With r²SCAN+U, we obtain for triclinic Li₃Cr₂O₅ [P1, #1] a calculated energy band gap of 0.41 eV. Calculations on tetragonal cesium pertechnetate with r²SCANh yield a calculated energy band gap of 4.93 eV.